Simulation summary

Al$_2$TiBr$_8$ (C2/c); TASK; largest spin moment on one atom: 1.722 μB
sodium nickel oxide (NaNiO$_2$) (P2$_1$/c), (010) surface plane, 13.5 Å thick film; r²SCAN+rVV10; largest spin moment on one atom: 1.470 μB
CsVI3 (P63/mmc); DFT (PBEsol) (remark: not the ground state); largest spin moment on one atom: 2.699 μB [experiment: ordered moment = 1.6 μB (CsNiCl3 type, for V, extrapolated to 0 K)]
AgCuB$_2$F$_{10}$ (P4); HSEsol; largest spin moment on one atom: 0.884 μB
CoI$_2$O$_6$ (100) surface (P2$_1$), 10.8 Å thick film; HSE12; largest spin moment on one atom: 2.731 μB
PbTiO$_4$ (I4$_1$md), neutral missing titanium atom ($\mathrm{V_{Ti}}$), 24 atoms per supercell; r²SCAN+rVV10; largest spin moment on one atom: 0.568 μB
spinel VMg$_2$O$_4$, molybdenum substitutional on vanadium ($\mathrm{Mo_{V}}$), 1 in every 4 substituted; DFT (PBEsol) (remark: doubtful); largest spin moment on one atom: 0.948 μB
K$_2$H$_6$PbO$_6$ (R$\bar{3}$), phosphorus substitutional on oxygen ($\mathrm{P_{O}}$), 1 in every 24 substituted; HSE06 hybrid DFT (remark: doubtful: two programs disagree under PBEsol); largest spin moment on one atom: 0.132 μB